First-principles data

With r²SCAN, we obtain for an In atom (bonded to 5 O; 3.90 Å from the defect) at an O vacancy holding one H (charge -1; as H on metal; the missing O was bonded to 1 Ga and 3 Zn; nearest metals Ga at 1.7 Å, Zn at 1.8 Å, Zn at 2.1 Å, Ga at 3.7 Å and In at 3.7 Å) in amorphous InGaZnO4 of low density (4.75 g/cm³) (remark: such values missed their lab check, which had only other elements; a learned potential made the glass; it may ionize in a larger cell; metals trap two of the electrons, and in HSE06 such forms are almost never as stable as charge +1) a quadrupole coupling C_Q of ¹¹⁵In of -267 MHz and a field-gradient asymmetry η of 0.64.
With HISS, we obtain for Sn on Si's site next to a vacancy of O in alpha-quartz SiO2 in P3221 (net spin 0 μB at charge 0 and 1 μB at charge -1) a mass-weighted displacement ΔQ between the charge states (0/-1) of 5.90 amu^½ Å and a largest displacement of an atom between the charge states (0/-1) of 0.54 Å.